DFT results

Crystal; Space group; Method; Remark; Formation energy [eV/atom]
Ti4VGa3; I4/mcm; r2SCAN; doubtful; -0.49
InGa2Te2Se; Cm, #8; rev-vdW-DF2; -; -0.36
MgVO3; Cmcm; PBEsol; -; -2.61
Pb2SiGeO6; Fm-3m, #225; PBEsol; -; -1.69
ScNbO4; I41/a; r2SCAN; doubtful: it includes the strain energy of another functional's geometry; -3.38
Sr4Pd3AuZn4; Pm, #6; LDA; doubtful: it includes the strain energy of another functional's geometry; -0.52
V2Ir3Al; P4/mmm, #123; PBEsol; -; -0.64
RbLiPbCl6; P312, #149; HSE06; -; -1.30